initially clean amorphous HfO2 after adsorption of 10.0 HF/nm², surface area of 1.20 nm² per cell by rev-vdW-DF2//r2SCAN+rVV10 (remark: a rebuilt layer, which a real surface needn't reach; one patch of a glass that a learned potential made) → vacuum level offset between the modified and unmodified surfaces (modified minus unmodified), referenced to the bulk-like region of the slab 0.04 eV
a rearranged form of amorphous SiO2 with OH, after adsorbing 0.7 HF per nm², 1.45 nm² cell by HSE06//r2SCAN+rVV10 (remark: a rebuilt layer, which a real surface needn't reach; one patch of a glass that a learned potential made) → vacuum level offset between the modified and unmodified surfaces (modified minus unmodified), referenced to the bulk-like region of the slab 0.36 eV